Simulation summary

Task: estimate the PBEsol result for Ba2Cu3 [R-3m, #166].
Answer: average volume per atom 27 Å3/atom

Q: What does r2SCAN give for TiWInC [P63mc, #186]?
A: The average volume per atom is 15 Å3/atom.